DFT results

Crystal	System	Theory	Remark	Density of states at the Fermi level [states/(eV atom)]
a-W54Si36C10	melt-quenched	LDA on PBEsol geometries	a learned potential made the glass	0.47